At the DFT-HSE06 level, InGaAl2P2Sb2 in #3 shows a mean In–neighbor distance (4 nearest neighbors) of 2.660 angstrom and a mean Ga–neighbor distance (4 nearest neighbors) of 2.536 angstrom.

At the DFT-HSE06 level, In2Ga3P4Sb in #8 shows a mean In–neighbor distance (4 nearest neighbors) of 2.551 angstrom and a mean Ga–neighbor distance (4 nearest neighbors) of 2.469 angstrom.

At the r2SCAN+D3(BJ) level, InGa3Sb4Se4 in #8 shows a mean In–neighbor distance (4 nearest neighbors) of 2.671 angstrom and a mean Ga–neighbor distance (4 nearest neighbors) of 2.518 angstrom.

According to DFT-r2SCAN, InGaAs2 in #8 has a mean In–neighbor distance (4 nearest neighbors) of 2.637 angstrom and a mean Ga–neighbor distance (4 nearest neighbors) of 2.465 angstrom.

According to DFT-r2SCAN, Ti3Ni3In2Ga in #38 has a mean In–neighbor distance (4 nearest neighbors) of 2.592 angstrom.

At the DFT-HSE06 level, In2Al2P3Sb in #8 shows a mean In–neighbor distance (4 nearest neighbors) of 2.617 angstrom.

At the DFT-r2SCAN level, InGaP2 in #65 shows a mean In–neighbor distance (4 nearest neighbors) of 2.548 angstrom.

At the DFT-r2SCAN level, Tl3InP2Bi2 in C2 shows a mean In–neighbor distance (4 nearest neighbors) of 2.748 angstrom and a mean Tl–neighbor distance (4 nearest neighbors) of 2.806 angstrom.

According to DFT-r2SCAN, Ba2MgInZn2Ga4 in #21 has a mean In–neighbor distance (4 nearest neighbors) of 2.756 angstrom.

At the DFT-r2SCAN level, In2S2Te in Cc shows a mean In–neighbor distance (4 nearest neighbors) of 2.609 angstrom.

At the r2SCAN+D3(BJ) level, ScInO2ClBr in #25 shows a mean In–neighbor distance (4 nearest neighbors) of 2.180 angstrom.

At the DFT-r2SCAN level, GaIn3As2PSb in #6 shows a mean In–neighbor distance (4 nearest neighbors) of 2.664 angstrom.